## D019 Ti3Sn in P63/mmc
r2SCAN meta-GGA results
V/N: 18 A^3/atom

## MgZn3Se2Te2 in Amm2, #38
DFT (PBEsol) results
conduction-band effective mass: 0.10 m0

## BSe in P-3m1, #164
r²SCAN+rVV10 results
mass density: 4.524 g/cm^3
average nearest-neighbor distance: 1.888 Å
a-axis lattice constant: 3.258 Å
c-axis lattice parameter: 7.170 Å
minimum nearest-neighbour distance for B: 1.682 Å

## cadmium gallium tin arsenide (CdGa2SnAs4) in I-42m, #121
DFT (PBEsol) results
lowest zone-center optical phonon frequency (negative if imaginary): 54.20 cm-1

## wolframite-type GaTaO4, under uniaxial strain of +1% in the [100] direction, other dimensions fixed
DD-RSH-CAM results
calculated direct gap Eg,dir: 6.578 eV

## Cu2NiSiO4 in P2/m, #10, uniaxial [001] strain of -1.6%
HSE06 hybrid DFT results
V/N: 10 A^3/atom

## NaLi2P in R3m
DFT (PBEsol) results
lowest zone-center optical phonon frequency (negative if imaginary): 117.6 cm-1
directionally averaged lattice thermal conductivity κL at 300 K: 2.461 W/m-K
in-plane (⊥ c) lattice thermal conductivity at 300 K: 2.797 W/m-K
κL,c(300 K): 1.788 W/m-K
average κL at 300 K (isotopically pure): 2.486 W/m-K

## intermetallic NiAgCu3 in Imm2, #44
AM05 results
remark: doubtful: it includes the strain energy of another functional's geometry
ΔEf: 0.1 eV per atom

## Pd4Se in P-421c, +3.6% uniaxial strain along [001]
DFT (PBEsol) results
V/N: 15 A^3/atom

## CuPt-ordered GaAlAs2 in R3m, +0.75% biaxial strain in the (0001) plane
HSE12s results
calculated bandgap energy: 1.7 eV

## CsRbK4Te2H2 in I4/mmm, -4.5% uniaxial strain along [110]
DFT (PBEsol) results
calculated bandgap energy: 2.2 eV

## InGaAl4N3P3 in Cm, +3% uniaxial strain along [100], other dimensions held
SevenNet-l3i5 (machine-learned potential) results
elastic strain energy: 6.102 meV/atom
longitudinal stress in uniaxial tension (+) or compression (−): 4.045 GPa

## magnesium zinc oxide (Mg3ZnO4) in R-3m, #166, uniaxial [0001] strain of -1.5%
r2SCAN meta-GGA results
elastic strain energy: 2.264 meV/atom
longitudinal stress in uniaxial tension (+) or compression (−): -5.029 GPa

## YScAg4 in Cmmm
r²SCAN-L results
N(E) within ~0.2 eV of EF: 0.419 states/eV per atom

## BaSr3SbBr5 in Imm2, #44, (010) plane strained biaxially by -1.6%
DFT (PBEsol) results
lowest zone-center optical phonon frequency (negative if imaginary): 34.96 cm-1

## AgGaSnO4 in I-4
DFT (PBEsol) results
c33: 64.38 GPa
c44: 20.23 GPa
Hill-averaged Poisson ratio: 0.389
longitudinal sound speed in the polycrystalline material: 3.761 km s⁻¹
shear sound speed (polycrystalline): 1.604 km s⁻¹
Debye temperature from elastic constants: 213.7 K

## MoSiGe in P3_212, #153, pressure: 9 GPa
HSE06 hybrid DFT results
a-axis lattice constant: 4.608 Å
c-axis lattice parameter: 6.581 Å
mass density: 8.097 g/cm^3
average nearest-neighbor distance: 2.560 Å
minimum first-shell coordination distance d_min of Si: 2.559 Å
largest Si–ligand distance in the first coordination shell: 2.673 Å

## WMoSi in Pmmn
SCAN results
ΔEf: -0.2 eV per atom

## InBPAs in Pmm2, #25
HSE06 hybrid DFT results
remark: without LO-TO splitting
highest phonon wavenumber at q = 0 (without LO–TO splitting): 796 cm-1

## SnGe2S6 in C2/c, #15
HSE12 results
calculated bandgap energy: 3.3 eV

## Si3CGe2 in I-4m2, #119
r2SCAN meta-GGA results
lowest zone-center optical phonon frequency (negative if imaginary): 100.8 cm-1

## magnesium calcium zinc oxide (MgCaZn3O5) in Imm2, #44
r²SCAN+D3(BJ) results
remark: doubtful: it includes the strain energy of another functional's geometry
ΔEf: -2.1 eV per atom

## cadmium magnesium oxide (CdMg2O3) in P3m1, #156
DFT (PBEsol) results
remark: without LO-TO splitting
highest phonon wavenumber at q = 0 (without LO–TO splitting): 603 cm-1

## In3Ga3N4As2 in P3m1
DFT (PBEsol) results
calculated bandgap energy: 0.0 eV

## Mg3Te2Cl2 in I2_13, #199
PBEsol+D3 results
bulk modulus B: 40 GPa

## zirconium titanium niobium nitride (ZrTiNbN3) in P3m1, #156
HSE06 hybrid DFT results
calculated bandgap energy: 0.0 eV

## Ti3Si4C7 in R3m, #160, (10-10) plane strained biaxially by +2%
r²SCAN+D3(BJ) results
V/N: 12 A^3/atom

## K3NaH2O2Cl2 in Pm, #6
HSE06 hybrid DFT results
hole effective mass (harmonic mean over directions): 2.760 m0

## La2Cd4Zn2GaSn in C222, on the lattice of La2Au4Zn2GaSn
DFT (PBEsol) results
lowest zone-center optical phonon frequency (negative if imaginary): -30.11 cm-1

## scandium indium gallium sulfide (Sc6InGa2S3) in C2/m, #12
DFT-LDA results
remark: doubtful: it includes the strain energy of another functional's geometry
ΔEf: -1.4 eV per atom

## strontium gold silver germanide (SrAu2AgGe) in Imm2, #44
DFT (PBEsol) results
N(E) within ~0.2 eV of EF: 0.426 states/eV per atom
Voigt–Reuss–Hill shear modulus: 17.08 GPa
Young's modulus (Voigt–Reuss–Hill average): 47.88 GPa
direction-averaged Drude plasma frequency: 5.071 eV
direction-averaged resistivity scaling figure of merit (ρ0λ): 14.47 10⁻¹⁶ Ω m²
Hill-averaged Poisson ratio: 0.402

## intermetallic IrIn6 in P4/mmm, #123, (001) plane strained biaxially by -3%
r2SCAN meta-GGA results
N(E) within ~0.2 eV of EF: 0.456 states/eV per atom
average in-plane stress (tensile positive): -2.806 GPa